With HSE06, we obtain for the (11-20) surface of InAl3PAs3 (R3m) (10.1 Å film) an avg. NN distance rNN of 2.426 Å, a height difference between the highest and lowest nuclei in the film of 8.746 Å and a smallest interatomic separation of 2.320 Å.
With HSE06, we obtain for a neutral iron-on-niobium antisite defect (Fe(Nb)) (12-fold site) in tetragonal niobium iron silicide (Nb5Fe4Si4) (I4/m) (26-atom cell) a mean density of states in a window of roughly ±0.4 eV centred on EF of 0.329 states/eV per atom, an electron spin polarization in an energy window around EF of 1.97 %, a total spin moment ms of the cell of 25.02 Bohr magnetons and a largest single-site spin moment (m_max) of 3.083 Bohr magnetons.
Calculations on a (100) film of Cs2MoOF5 (about 10 Å thick ({110} on the underlying cubic axes), with Cl for the outermost F) with vdW-DF-cx yield a valence band maximum below the vacuum level of 4.99 eV.
With r2SCAN, we obtain for tetragonal ordered Ba0.5Sr0.25Ca0.25 (P4mm) a lattice parameter a of 4.974 Å and a c of 9.241 Å.
With r2SCAN, we obtain for chromium incorporated on the tantalum sublattice (Cr(Ta)) (site 1 of 2) in hexagonal strontium tantalum oxide (SrTa4O11) (P6322) (1 in 8) a total spin moment ms of the cell of 1 Bohr magnetons and a largest single-site spin moment (m_max) of 1.057 Bohr magnetons.
With SevenNet-0 (machine-learned potential), we obtain for a (001) slab of tetragonal scandium indium oxide (Sc4In2O) (I4/mmm) (7.5 Å film) a surface energy σ of 0.64 J/m^2.
With HSE06, we obtain for the (001) surface of Au12Ge (Im-3) (11.5 Å film) a calculated electronic band gap of 0.00 eV.
Calculations on Ni7Al3 (C2/m) with PBEsol yield a mean density of states in a window of roughly ±0.4 eV centred on EF of 0.782 states/eV per atom.
With HSE06, we obtain for Rh2CoAl3 (P4/mmm) a mean density of states in a window of roughly ±0.2 eV centred on EF of 0.212 states/eV per atom, an electron spin polarization in an energy window around EF of 38.69 % and a largest single-site spin moment (m_max) of 1.254 Bohr magnetons.
Calculations on the (010) surface of La2ZnSi (P21/m) (8.2 Å film) with PBEsol yield a mean density of states in a window of roughly ±0.2 eV centred on EF of 1.025 states/eV per atom.
With PBEsol, we obtain for the (100) surface of Ag2CdSiTe4 (I-42m) (9.4 Å film) a surface energy σ of 0.50 J/m^2.
Calculations on cubic Sc6Si2C (111) (Fm-3m) (15.0 Å film) with HSE12s yield a mean density of states in a window of roughly ±0.2 eV centred on EF of 0.796 states/eV per atom.
Calculations on a neutral aluminum-on-platinum antisite defect (Al(Pt)) in rhombohedral CoPt2Al4 intermetallic (R-3m) (28-atom cell, from the pure elements) with OFR2 (remark: doubtful: it includes the strain energy of another functional's geometry) yield an E_f of 3.38 eV.
Calculations on orthorhombic LaPdGaAl2 intermetallic (Imm2) with HSE06 (remark: doubtful: it includes the strain energy of another functional's geometry) yield a formation enthalpy of -0.83 eV/atom.
With r2SCAN, we obtain for tetragonal zirconium manganese iron phosphide (ZrMnFeP2) (I-4m2) a lattice parameter a of 3.775 Å and a c of 9.028 Å.
Calculations on monoclinic Ca3Pd2Au7 intermetallic (C2/m) with r2SCAN yield a smallest interatomic separation of 2.736 Å.
Calculations on the (100) surface of V7Rh (I4/mmm) (8.4 Å film) with HSE06 (remark: doubtful: it includes the strain energy of another functional's geometry) yield a surface energy σ of 2.88 J/m^2.
With HSE06, we obtain for a neutral oxygen vacancy (V(O)) (next to 1 Ta) in trigonal sodium barium tantalum oxide (NaBa3Ta2O9) (P-3m1) (45-atom cell) a mean density of states in a window of roughly ±0.4 eV centred on EF of 0.413 states/eV per atom.
Calculations on a (10-10) thin film of Zr3Mn3Ge2Si (about 11 Å thick (on the ordered crystal's own axes)) with r2SCAN yield a net magnetic moment μ of 0.88 μB/atom.
With r2SCAN+D3(BJ), we obtain for cubic niobium gallium carbide (Nb3Ga2C) (P4132) a formation enthalpy of -0.55 eV/atom.
With r2SCAN, we obtain for a neutral platinum vacancy (Vac(Pt)) (site 3 of 4) in tetragonal V2Pt9Au intermetallic (P4/mmm) (24-atom cell, from the pure elements) (remark: doubtful: it includes the strain energy of another functional's geometry) an E_f of 1.44 eV.
With SevenNet-0+D3(BJ) (machine-learned potential), we obtain for rhombohedral TeSe2 (R-3m) (remark: doubtful: it relaxed to a cell whose proportions differ from the given one's by over 8%) a volume per atom of 26.4 Å^3/atom.
With r2SCAN, we obtain for cadmium incorporated on the bismuth sublattice (Cd(Bi)) (site 1 of 2) in rhombohedral MnBi2GeS6 (R3) (1 in 6) (remark: not the ground state; doubtful: the moment doesn't fit the electron count, so bands are partly filled on this k-mesh) a total spin moment ms of the cell of 10.25 Bohr magnetons and a largest single-site spin moment (m_max) of 4.124 Bohr magnetons.
Calculations on the (110) surface of KVCl6 (F-43m) (13.6 Å film) with HSE06 yield a calculated direct gap Eg,dir of 2.017 eV.
With vdW-DF-cx, we obtain for a neutral native bromine interstitial (Br(i)) in vacancy-ordered double perovskite rubidium hexabromotitanate(IV) (36-atom cell) (remark: doubtful) a calculated largest spacing between adjacent energy levels near the Fermi level of 1.087 eV.
Calculations on cubic Ti6PdAu intermetallic (Pm-3) with r2SCAN+SOC yield a mean density of states in a window of roughly ±0.4 eV centred on EF of 1.141 states/eV per atom.
With PBEsol+D3(BJ), we obtain for trigonal TeP2O6F2 (P-3) a directionally averaged hole effective mass (harmonic mean) of 2.554 m₀.
Calculations on the (001) surface of LaRuSn (C2/m) (19.9 Å film) with HSE06 yield a WF of 2.80 eV.
With HSE06, we obtain for indium incorporated on the magnesium sublattice (In(Mg)) (site 2 of 3) in tetragonal BaMg6Ag2 intermetallic (P4/mmm) (8.33% In) a mean density of states in a window of roughly ±0.4 eV centred on EF of 0.417 states/eV per atom.
With HSE06, we obtain for a neutral gallium vacancy (V(Ga)) (site 2 of 5) in tetragonal Y3TiGa12 intermetallic (P4/mmm) (32-atom cell) a mean density of states in a window of roughly ±0.4 eV centred on EF of 0.320 states/eV per atom.
With r2SCAN, we obtain for a (100) slab of tetragonal Ti2Ir intermetallic (I4/mmm) (4.6 Å film) a surface energy σ of 2.95 J/m^2.
With r2SCAN, we obtain for Fe substituting for Nb in WC-type NbN (P-6m2) (1 in 18) a substitution energy of 2.78 eV.